DFT results

Crystal  Symmetry  System  Theory  Remark  E − E_bulk per atom (0 K, μ of excess atoms set to that of metallic Ti) [eV per atom]  Surface energy per nominal area at 0 K (excess atoms referenced to Ti metal) [J/m2]
titanium nitride  Fm-3m  unsupported (111) film with a thickness of 1.1 nm, made, 9 atomic layers, both faces Ti-terminated  r²SCAN  not checked against measurements; magnetic here, unlike the bulk, perhaps spuriously  0.203  1.89